Computed values

HSE03 gives a (10-10) film of Ta2Fe3Co (about 12 Å thick (on the ordered crystal's own axes)) a magnetic moment of 1.42 μB per atom.